Calculated properties

| Compound | Theory | Remark | E(S = 1/2) − E(S = 3/2) [kJ mol⁻¹] |
|---|---|---|---|
| gaseous Ru(CH3CH2O)F4 | ωB97M-V//ωB97X-D3(BJ) | - | 32.6 |
| gaseous Rh(CH3C(O)O)F5 | PBE0-D3(BJ)//ωB97X-D3(BJ) | the doublet is spin-contaminated, so the true gap may be twice this | 11.5 |
| gaseous Rh(CH3O)3F3 | PW6B95-D3(BJ)//ωB97X-D3(BJ) | the doublet is spin-contaminated, so the true gap may be twice this | 8.6 |
| gaseous Ir(CH3C(O)O)F5 | r²SCAN-D4//ωB97X-D3(BJ) | the doublet is spin-contaminated, so the true gap may be twice this; strong spin-orbit coupling is left out | 17.1 |